{"compound": "Pt₄NiCu₄", "system": "(001) film, about 7 Å thick (on the ordered crystal's own axes), with Li for the outermost Cu", "method": "LDA (VWN)", "N(E) within ~0.2 eV of EF [states/eV per atom]": 0.926}
{"compound": "Cu₂CdGeSe₄", "space_group": "Pc", "system": "Ag dopant on a Cd site, 1 in 4", "method": "DFT-HSE06", "substitution energy E_sub [eV]": 1.57}